First-principles data

We ran DFT-PBEsol on the B<sub>C</sub> defect (site 2 of 2) in SnC (#186) (doped with 25% boron) and found that its lattice constant a is 3.568 Å, its lattice constant c is 11.92 Å, its mean distance from the doped site to its 4 nearest neighbours is 2.253 Å and its change in volume per atom is 3.190 %.
We ran DFT-PBE on SnSe<sub>2</sub> (#141) and found that its lattice constant a is 7.831 Å and its lattice constant c is 11.04 Å.